## BiCsF6K2 (#146)
GAM results
atomic volume: 23 A^3/atom

## SSe3Te2Y4 (#5)
DFT-HSE06 results
length of lattice vector a: 6.988 angstrom
lattice parameter b: 13.46 angstrom
c: 6.987 angstrom
D_calc: 4.617 g/cm³
average nearest-neighbor distance: 2.831 angstrom
cell angle beta (conventional cell): 105.7 degrees

## BaRaTe6 (#81)
DFT-r2SCAN results
bulk modulus B: 25 GPa

## Br2ClLa (#63)
DFT-HSE06 results
remark: doubtful
orientationally averaged effective hole mass (harmonic average): 0.858 m_0

## HfRu3Zr2 (#123), under uniaxial strain of -3% in the [001] direction
DFT-PBEsol results
atomic volume: 16 A^3/atom

## Au3In4 (#166)
DFT-r2SCAN results
mean density of states in a window of roughly ±0.2 eV centred on E_F: 0.346 states/eV per atom

## Al2Na2S3Se (#1)
DFT-r2SCAN results
frequency of the highest optical mode at Γ in the computed cell: 498.6 cm⁻¹
mixing enthalpy with respect to C2/c NaAlSe2 and C2/c NaAlS2: 3.302 meV per atom

## CN2Zr3 (#8)
DFT-PBEsol results
enthalpy of formation: -1.1 eV/atom

## Be3Se4Zn (#215), at 7.5 GPa
vdW-DF3-opt1 results
atomic volume: 17 A^3/atom

## Zn5SSe4 (I4/mmm)
MACE-MPA-0 (machine-learned potential) results
atomic volume: 19 A^3/atom

## C4Nb2TaW (#8)
DFT-PBEsol results
Debye temperature from elastic constants: 565.2 K

## AlGa2NP2 (#44)
DFT-PBEsol results
atomic volume: 17 A^3/atom

## HfO2 (C2/m)
HSE06+BSE results
lowest direct exciton binding energy: 1.090 eV
lowest bright exciton energy: 5.782 eV
index of refraction at 589 nm (excitons included): 2.011
measured: HfO2 (phase not stated): refractive index = 2.122 (at 589 nm)

## Ba2S3Se5Sr2Ti2 (#1)
DFT-r2SCAN results
atomic volume: 30 A^3/atom

## LiGaS2 (P-4m2)
DFT-PBEsol results
enthalpy of formation: -1.0 eV/atom

## antiperovskite Co4N, ε_biax = +1.5% in the (111) plane
DFT-r2SCAN results
atomic volume: 10 A^3/atom

## LiNbO3-type MgO3Ti (#161), under uniaxial strain of +2% in the [11-20] direction
HSE06+BSE results
lowest direct exciton binding energy: 0.902 eV
lowest bright exciton energy: 4.402 eV
index of refraction at 589 nm (excitons included): 2.300
measured: unstrained MgO3Ti (geikielite (hexagonal), R-3): refractive index = 2.19 (mean index)

## GaMg4NbO8 (#216)
DFT-PBEsol results
orientationally averaged effective hole mass (harmonic average): 0.994 m_0
Hill-averaged shear modulus G_H: 77.10 GPa
aggregate Young's modulus Y (VRH): 198.2 GPa
C11: 231.7 GPa
C12: 114.5 GPa

## SiGe7 (P-4m2), at 4 GPa
DFT-HSE06 results
relative change in volume ΔV/V_0: -4.617 %

## Rh2O3(II)-type In2O3, +4.5% biaxial strain parallel to (001), zero out-of-plane strain
MACE-MPA-0 (machine-learned potential) results
total energy per atom referenced to zero strain: 52.17 meV per atom
mean in-plane normal stress in the tension-positive convention: 13.10 GPa

## O8Ta2W (#8)
DFT-r2SCAN results
atomic volume: 14 A^3/atom

## Cs2InBiIBr5 (P1)
DFT-PBEsol results
enthalpy of formation: -1.3 eV/atom

## AgGaSrZn (#160)
MACE-MPA-0 (machine-learned potential) results
atomic volume: 25 A^3/atom

## Ru3SnZr2 (#164)
PET-OMat-S (machine-learned potential) results
C44: 96.15 GPa
polycrystalline Poisson's ratio ν (Hill average): 0.284
isotropic aggregate V_P: 5.560 km s⁻¹
polycrystalline shear wave velocity: 3.052 km s⁻¹
Debye temperature from elastic constants: 392.9 K